Simulation summary

optPBE-vdW run on Hf₂ReMn₃ (space group #166) finished: total magnetic moment per atom = 0.5 μB/atom
PBEsol+SOC run on Mg₂Fe₃Ga (space group #166) finished: total magnetic moment per atom = 1.0 μB/atom
r2SCAN meta-GGA run on FeTe (iron(II) telluride) (space group #194) finished: total magnetic moment per atom = 1.4 μB/atom
DFT-LDA run on V₆NiSi (space group #200) finished: total magnetic moment per atom = 0.0 μB/atom